crystal, symmetry, system, theory, remark, result
unsupported (110) slab of rutile TiO₂ (space group P42/mnm) containing 6 cation layers, -, "2×1 cell, bare, 1 Si_Ti per 38 Å² cell, dopants in the outermost cation layer", r2SCAN+rVV10, not checked against measurements, mean change on doping in the bond vectors of cation layer 1 (counted from the face near the dopants) 0.16 Å; mean change on doping in the bond vectors of cation layer 2 (counted from the face near the dopants) 0.03 Å; mean change on doping in the bond vectors of cation layer 3 (counted from the face near the dopants) 0.01 Å; mean change on doping in the bond vectors of cation layer 4 (counted from the face near the dopants) 0.00 Å; mean change on doping in the bond vectors of cation layer 5 (counted from the face near the dopants) 0.00 Å; mean change on doping in the bond vectors of cation layer 6 (counted from the face near the dopants) 0.00 Å
ferroelectric o-phase (Pca21) Hf₀.₅Zr₀.₅O₂ (111) layer between two grounded Ru (0001) contacts, -, "6 cation planes thick, ordered alloy, hcp Ru strained to fit the film, abrupt single-domain model, polarization counted from cubic fluorite, with Pt in place of the metal of the electrode's first plane at its top interface, at the top electrode", r2SCAN+rVV10, this method missed its lab check; includes any change in the interface's bonding, change in the electron barrier on polarization switching (pointing away from the electrode minus toward it) 0.23 eV; effective screening length 0.031 Å
amorphous Ga-Zn oxide (Ga:Zn = 1:1), -, "Zn atom (bonded to 4 O; 3.93 Å from the defect) at an O vacancy holding one H (charge -1; as H on metal; the missing O was bonded to 2 Ga and 1 Zn; nearest metals Zn at 1.7 Å, Ga at 1.7 Å, Ga at 2.1 Å, Zn at 3.4 Å and Ga at 3.5 Å)", LAK on r2SCAN geometries, such values missed their lab check; a learned potential made the glass; metals trap two of the electrons, quadrupole coupling C_Q of ⁶⁷Zn -12.3 MHz
monoclinic HfO₂, -, "Cd atom occupying a Hf lattice site, charge -1, spin 1/2, about C1 symmetry, nucleus: O with 2 Hf at 2.08 to 2.13 Å, 1 O at 2.39 Å and 1 Cd at 2.46 Å, with the most spin", DD-PBE0 on HSE06 geometries, this charge is never the stable one, isotropic ¹⁷O hyperfine coupling a -41.0 MHz; axial ¹⁷O hyperfine coupling b (A∥ = a + 2b) -108 MHz; quadrupole coupling eQVzz/h of ¹⁷O -12.8 MHz; net spin on the atom (in its Voronoi cell) 0.696 electrons
wurtzite GaN, -, "Cd atom occupying a Ga lattice site next to a Mn atom occupying a Ga lattice site, charge -1, spin 2, about Cs symmetry, nucleus: Ga with 4 N at 1.95 Å, 3.18 Å from the atom with the most spin, mean of 2 alike", DD-PBE0 on HSE06 geometries, the isotropic part lacks core polarization, isotropic ⁶⁹Ga hyperfine coupling a 10.6 MHz; axial ⁶⁹Ga hyperfine coupling b (A∥ = a + 2b) 0.70 MHz
non-crystalline In–Ga–Zn oxide with [In]:[Ga]:[Zn] = 1:1:2, -, "O atom (bonded to 3 In and 1 Zn; 3.08 Å from the defect) at an O vacancy (charge +2; the missing O was bonded to 4 In; nearest metals In at 2.3 Å, In at 2.4 Å, In at 2.4 Å, Zn at 2.8 Å and In at 3.3 Å)", DFT (r2SCAN), "not checked against measurements; a learned potential made the glass; includes a lasting rearrangement of the glass; without the cell's charged background, about 0.2 eV higher per unit of positive charge; with the core hole its sign may differ", initial-state O 1s binding-energy shift (relative to its element's mean in the defect-free film) 0.44 eV; initial-state O 1s binding-energy shift (relative to the same atom without the defect) 0.19 eV
reaction Rh(CH2CHCHCH)(Cp)* → Rh(Cp)* + CH2CHCHCH* on Rh(100), -, -, harmonic transition-state theory on optB88-vdW//rev-vdW-DF2, "the same calculation in rev-vdW-DF2 missed its lab check on barriers; an adsorbate's ring lies on the surface, and has nearly left its metal; the barrier may be too low, as DFT didn't follow the whole path", log10 of the forward rate constant in s⁻¹ (200 °C) 3.8; log10 of the forward rate constant in s⁻¹ (300 °C) 5.5; log10 of the forward rate constant in s⁻¹ (400 °C) 6.7
SiC, F-43m, "Be on Si's site at the Si core of the Lomer edge dislocation, Burgers vector 1/2⟨110⟩, line along ⟨110⟩, glide plane (001), core structure: 5/7 ring, one defect per 12.3 Å of line", DFT (r2SCAN), "this method missed its lab check in Si; may be much too strong, as the cell's other dislocations add to the shear; the crystal between the cell's cores is strongly sheared", "binding energy to the dislocation (positive if they attract, Fermi level 0.34 eV above the valence band) 1.88 eV; binding energy to the dislocation (positive if they attract, Fermi level 1.66 eV above the valence band) 0.82 eV"